Computed values

In2O3 (Ia-3) with Ta on 6.25% of the In sites (1.9×10²¹ cm⁻³), periodic array of neutral dopants, site beside 6 O, at the undoped r2SCAN lattice, site symmetry 2, no spin-orbit coupling by r2SCAN meta-GGA (remark: not checked against measurements) => calculated undoped band-gap energy E_g0 1.647 eV
substitutionally doped 2H-WS2 (P63/mmc, As on S, site fraction 6.25%, N_As = 2.3×10²¹ cm⁻³), non-SOC calculation, bulk layered phase, ordered array of charge-neutral dopants, undoped lattice constants from r2SCAN+rVV10 by TASK on r2SCAN+rVV10 geometries (remark: not checked against measurements) => calculated undoped band-gap energy E_g0 1.374 eV
F-43m 3C-SiC with Al impurities filling 6.25% of the C sites (N_Al = 3.0×10²¹ cm⁻³), neutral dopants on a regular lattice, r2SCAN cell of the dopant-free crystal, SOC off by HSE06 on r2SCAN geometries (remark: not checked against measurements) => calculated undoped band-gap energy E_g0 2.223 eV
Al-doped β-Ga2O3 (C2/m, 8.33% of Ga sites substituted, 3.2×10²¹ cm⁻³), neutral dopant in a periodic supercell, site coordinated by 6 O, undoped r2SCAN lattice parameters, C_s site symmetry, without SOC by HSE06 on r2SCAN geometries (remark: not checked against measurements) => calculated undoped band-gap energy E_g0 4.151 eV
Cd-substituted GaN (P63mc, Ga-site dopant fraction 2.78%, dopant concentration 1.2×10²¹ cm⁻³), neutral dopants on a regular lattice, r2SCAN cell of the dopant-free crystal, SOC off by LAK on r2SCAN geometries (remark: not checked against measurements) => calculated undoped band-gap energy E_g0 2.704 eV
Si3Ge (P-4m2) with Sn on 6.25% of the Ge sites (7.5×10²⁰ cm⁻³), ordered alloy, periodic array of neutral dopants, at the undoped r2SCAN lattice, no spin-orbit coupling by LAK on r2SCAN geometries (remark: not checked against measurements) => calculated undoped band-gap energy E_g0 0.929 eV, calculated E_LUMO − E_HOMO of the doped cell over the sampled k-points 0.896 eV
Ge (Fd-3m) with P on 1.56% of the Ge sites (6.8×10²⁰ cm⁻³), periodic array of neutral dopants, at the undoped r2SCAN lattice, no spin-orbit coupling, conduction band edge taken at L by HSE06 on r2SCAN geometries (remark: not checked against measurements; the band edge that is followed isn't the host's outermost in this method) => calculated undoped band-gap energy E_g0 0.734 eV
GaN (P63mc) with Ge on 2.08% of the N sites (9.2×10²⁰ cm⁻³), periodic array of neutral dopants, at the undoped r2SCAN lattice, no spin-orbit coupling by r2SCAN meta-GGA (remark: not checked against measurements) => calculated undoped band-gap energy E_g0 2.326 eV
In2O3:Hf (Ia-3, [Hf] = 9.5×10²⁰ cm⁻³, 3.12% of In sites), dopants: neutral and periodic, site neighbors: 6 O, lattice: undoped r2SCAN, site symmetry: 2, SOC: off by HSE06 on r2SCAN geometries (remark: not checked against measurements) => calculated undoped band-gap energy E_g0 2.587 eV
SnO2:Cl (P42/mnm, 1.56% of O sites, [Cl] = 8.6×10²⁰ cm⁻³), periodically repeated neutral impurities of C_2v symmetry, r2SCAN lattice of the pure host, spin-orbit coupling not included by HSE06 on r2SCAN geometries (remark: not checked against measurements) => calculated undoped band-gap energy E_g0 2.827 eV
heavily doped SiGe (F-43m) with 3.12% substitution of Si by Tl ([Tl] = 7.3×10²⁰ cm⁻³), ordered alloy phase, periodic dopants in the neutral charge state, undoped r2SCAN lattice vectors, spin-orbit effects omitted by r2SCAN meta-GGA (remark: not checked against measurements) => calculated undoped band-gap energy E_g0 0.774 eV
heavily doped InAs (F-43m) with 3.12% substitution of In by Tl ([Tl] = 5.6×10²⁰ cm⁻³), periodic doping, neutral charge state, lattice vectors held at pristine r2SCAN+rVV10 values, SOC off by TASK on r2SCAN geometries (remark: not checked against measurements) => calculated undoped band-gap energy E_g0 0.654 eV, calculated E_LUMO − E_HOMO of the doped cell over the sampled k-points 0.579 eV